Computed values

Crystal & Symmetry & System & Method & Remark & Result \\
\hline
TaN(001)/monoclinic HfO2(001)/TaN(001) & - & O atom (bonded to 2 Hf at 1.89 to 2.12 Å and 1 Ta at 2.22 Å; 3.1 Å from the defect's centre; 2.0 Å into the monoclinic HfO2(001) from the electrode's outer plane) at Cl on O's site (2.2 Å into the monoclinic HfO2(001) from the electrode's outer plane) in a stack & r2SCAN meta-GGA & one small model of the interface; the stack has a lower, rebuilt form & ground-state Bader charge of O -1.30 e; core-hole-induced increase in on-site electron occupation for bands within about 1 eV of E_F 0.01 \\
hydroxylated (0001) surface of hexagonal La2O3 with 10.0 OH groups per nm² & - & surface O atom (bonded to 5 La; 3.3 Å below the adsorbate-free surface's top heavy atom) beside reacted XeF2 (split into Xe (with no bond to the surface) and 2 × F (on La)), adsorption density 0.83 nm⁻² & r2SCAN on r2SCAN+rVV10 geometries & one of several forms of this termination; the surface is metastable, as it has a lower form; other products may be lower & ground-state Bader charge of O -1.41 e \\
hydroxylated monoclinic HfO2(-111) surface (2.3 terminal OH/nm², 2.3 bridging OH/nm²) & - & O atom (bonded to C, and to Hf of the surface; one of 2 alike) of intact adsorbed Cr(CO)6, adsorption density 0.76 nm⁻² & r2SCAN on r2SCAN+rVV10 geometries & a bond of the surface opens & ground-state Bader charge of O -1.24 e; final-state partial charge on O from Bader analysis, including the charge of the core hole -0.76 e; ΔN_Bader of the adsorbate (core-hole state minus ground state, overestimates charge transfer) 0.16; peak-to-peak variation of the initial-state oxygen 1s shift among like atoms 0.07 eV \\
(2×1)-reconstructed Ge(100) surface with each dimer atom capped by one H & - & O atom (in O2; bonded to O, and to Ge of the surface; one of 2 alike) of reacted O2 (inserted into a surface Ge-Ge bond), adsorption density 0.78 nm⁻² & r2SCAN on r2SCAN+rVV10 geometries & other products may be lower; less sure, as electrons probably drifted into a level that the hole pulls down & final-state partial charge on O from Bader analysis, including the charge of the core hole -0.39 e; ΔN_Bader of the adsorbate (core-hole state minus ground state, overestimates charge transfer) 0.61 \\
added oxygen atom in amorphous TaB2 & - & in one cell, at the highest saddle of the easiest endless path, with nearby atoms Ta 1.86, Ta 1.95, B 2.19 Å away & r2SCAN meta-GGA & a learned potential made the glass & q_Bader(O) -1.16 e; partial atomic volume Ω_O (rough estimate) 13.6 Å³; maximum atomic displacement in the host (occurring for B) 1.26 angstrom \\
Pt(111)/a-ZrO2/Pt(111) & - & O atom (bonded to 3 Zr at 2.10 to 2.17 Å; 3.0 Å into the amorphous ZrO2 from the electrode's outer plane) in a stack & r2SCAN meta-GGA & one small model of the interface & ground-state Bader charge of O -1.32 e; core-hole-induced increase in on-site electron occupation for bands within about 1 eV of E_F 0.00 \\
hafnon (HfSiO4) & - & lanthanum-silicon pair (La_{Hf}–Si_{Hf}), q = -1 & r2SCAN meta-GGA & - & O Bader charge (one atom, 3.1 Å from the defect center) -1.50 e; O Bader charge (one atom, 3.2 Å from the defect center) -1.57 e; O Bader charge (one atom, 3.4 Å from the defect center) -1.58 e; O Bader charge (one atom, 3.5 Å from the defect center) -1.50 e; O Bader charge (one atom, 3.6 Å from the defect center) -1.49 e; average partial charge from Bader analysis of 2 oxygen atoms 3.7 Å away from the defect center -1.48 e \\
α-cristobalite SiO2(101) with 4.9 Q³ silanols/nm² & - & surface O atom (bonded to H and Si, and to Hf of the adsorbate; level with the adsorbate-free surface's top heavy atom) beside the adsorbed product of the step O-HfCl3* + AcOH → O-HfCl2(OAc)* + HCl (earlier: HfCl4 binds at O-H and loses Cl as HCl), adsorption density 0.61 nm⁻² & r2SCAN on r2SCAN+rVV10 geometries & the product may have lower forms & ground-state Bader charge of O -1.49 e; final-state partial charge on O from Bader analysis, including the charge of the core hole -0.93 e \\
VSi2 & P6222 & interstitial O, another low site, O next to 2 Si and 1 V, 1.39 Å from the nearest ideal Si site & r2SCAN meta-GGA & - & O Bader charge -1.67 e; O Bader volume 9.4 Å³ \\
a-SiO2 between two Mo(110) contacts (1.8 extra O/nm²) & - & O atom (bonded to 2 Si at 1.62 Å and 1 La at 2.91 Å; bonded to the added La; 3.8 Å into the amorphous SiO2 from the electrode's outer plane) at La on Mo's site (1.6 Å into the amorphous SiO2 from the electrode's outer plane) in a stack & r2SCAN meta-GGA & one small model of the interface; the stack has a lower, rebuilt form; includes a wider rearrangement of the stack; atoms move off their sites & ground-state Bader charge of O -1.69 e; core-hole-induced increase in on-site electron occupation for bands within about 1 eV of E_F 0.00 \\
monoclinic HfO2(001) between TiN(111) electrodes & - & O atom (bonded to 3 Hf at 2.01 to 2.12 Å; 2.4 Å from the defect's centre; 3.2 Å into the monoclinic HfO2(001) from the electrode's outer plane) at interstitial H (0.9 Å outside the electrode's outer plane) in a stack & r2SCAN meta-GGA & one small model of the interface & ground-state Bader charge of O -1.34 e; core-hole-induced increase in on-site electron occupation for bands within about 1 eV of E_F 0.00 \\
beta-Ga2O3 & - & substitutional platinum impurity at the gallium site, charge +1, on the Ga site with 6 O at 1.94 to 2.07 Å, atom: O with 2 Ga at 1.86 to 1.97 Å and 1 Pt at 2.01 Å, 2.0 Å from the defect & r2SCAN meta-GGA & - & ground-state Bader charge of O -1.12 e; change in O Bader charge relative to the perfect crystal 0.18 e \\
clean Rh(111) surface & - & O atom (bonded to C; one of 3 alike) of intact adsorbed Co(CO)3(NO), adsorption density 1.01 nm⁻² & r2SCAN on r2SCAN+rVV10 geometries & at best metastable, as a reacted form is lower & ground-state Bader charge of O -1.13 e; final-state partial charge on O from Bader analysis, including the charge of the core hole -0.74 e; ΔN_Bader of the adsorbate (core-hole state minus ground state, overestimates charge transfer) 0.91 \\
bare monoclinic-phase ZrO2 (-111) substrate & - & surface O atom (bonded to 3 Zr, and to Si of the adsorbate; 0.4 Å below the adsorbate-free surface's top heavy atom) beside intact adsorbed Si(OEt)4, adsorption density 0.75 nm⁻² & r2SCAN on r2SCAN+rVV10 geometries & - & ground-state Bader charge of O -1.47 e; final-state partial charge on O from Bader analysis, including the charge of the core hole -0.89 e \\
alpha-Al2O3 & R-3c & lanthanum-vacancy pair (La_{Al}–V_{O}), q = +2 & r2SCAN meta-GGA & - & O Bader charge (one atom, 2.8 Å from the defect center) -1.67 e; Al Bader charge (one atom, 2.8 Å from the defect center) 2.48 e; O Bader charge (one atom, 3.1 Å from the defect center) -1.56 e; O Bader charge (one atom, 3.2 Å from the defect center) -1.69 e; Al Bader charge (one atom, 3.4 Å from the defect center) 2.46 e; O Bader charge (one atom, 3.4 Å from the defect center) -1.66 e \\
clean Cu(100) surface & - & O atom (bonded to H and C) of intact adsorbed acetic acid, adsorption density 0.99 nm⁻² & r2SCAN on r2SCAN+rVV10 geometries & - & ground-state Bader charge of O -1.24 e; final-state partial charge on O from Bader analysis, including the charge of the core hole -0.82 e; ΔN_Bader of the adsorbate (core-hole state minus ground state, overestimates charge transfer) 0.64 \\